Calculated properties

Compound & System & Functional & Remark & ¹⁷O NMR quadrupolar coupling parameter C_Q [MHz] \\
\hline
amorphous InGaZnO4 & O atom (bonded to 3 In and 1 Zn; 3.92 Å from the defect) at interstitial H (charge -1; as H on metal; nearest metals In at 1.9 Å, In at 2.0 Å, Zn at 3.3 Å, Zn at 3.3 Å and Ga at 3.3 Å) & LAK on r2SCAN geometries & such values missed their lab check; a learned potential made the glass; usually not the lowest form at this charge & 3.33 \\